| Crystal | Space group | Theory | Result |
|---|---|---|---|
| CePt3Si | P4mm | r²SCAN | per-atom electron population of the occupied Si(3p) states 2.7; occupied Si 3p band center relative to the Fermi level -4.66 eV |
| AgCrSnS4 | Imma | r²SCAN | per-atom electron population of the occupied Sn(5p) states 1.9; per-atom electron population of the occupied S(3p) states 4.7; centroid of the occupied S 3p PDOS (E_VBM = 0) -2.94 eV |
| orthorhombic F₂IKPb | Cmcm, #63 | r²SCAN | per-atom electron population of the occupied I(5p) states 5.5; centroid of the occupied I 5p PDOS (E_VBM = 0) -0.77 eV; per-atom electron population of the occupied F(2p) states 5.7; centroid of the occupied F 2p PDOS (E_VBM = 0) -3.58 eV |
| inverse spinel magnesium orthostannate | Imma, #74 | r²SCAN | per-atom electron population of the occupied Sn(5s) states 0.7; centroid of the occupied Sn 5s PDOS (E_VBM = 0) -5.82 eV; per-atom electron population of the occupied Sn(5p) states 0.9; centroid of the occupied Sn 5p PDOS (E_VBM = 0) -3.40 eV; per-atom electron population of the occupied O(2p) states 5.3; centroid of the occupied O 2p PDOS (E_VBM = 0) -1.77 eV |
| orthorhombic Ba₃Cl₂O₄Te | Amm2, #38 | r²SCAN | per-atom electron population of the occupied Cl(3p) states 5.8; centroid of the occupied Cl 3p PDOS (E_VBM = 0) -2.46 eV; per-atom electron population of the occupied O(2p) states 5.2; centroid of the occupied O 2p PDOS (E_VBM = 0) -1.77 eV |
| monoclinic Ba₇Pd₄Pt | Cm, #8 | r²SCAN | per-atom electron population of the occupied Ba(5p) states 6.0; occupied Ba 5p band center relative to the Fermi level -14.03 eV; per-atom electron population of the occupied Pd(4d) states 9.7; occupied Pd 4d band center relative to the Fermi level -2.62 eV; per-atom electron population of the occupied Pt(5d) states 9.5; occupied Pt 5d band center relative to the Fermi level -2.86 eV |
| In5Te3 | Cmcm | r²SCAN+rVV10 | per-atom electron population of the occupied In(5s) states 1.5; occupied In 5s band center relative to the Fermi level -4.08 eV; per-atom electron population of the occupied In(5p) states 1.4; per-atom electron population of the occupied Te(5s) states 1.8; occupied Te 5s band center relative to the Fermi level -11.03 eV; per-atom electron population of the occupied Te(5p) states 4.2 |
| monoclinic copper(II) selenate | P2₁/m, #11 | r²SCAN | per-atom electron population of the occupied Cu(3d) states 9.2; centroid of the occupied Cu 3d PDOS (E_VBM = 0) -2.11 eV; per-atom electron population of the occupied Se(4p) states 1.4; centroid of the occupied Se 4p PDOS (E_VBM = 0) -6.55 eV; per-atom electron population of the occupied O(2p) states 4.9; centroid of the occupied O 2p PDOS (E_VBM = 0) -3.56 eV |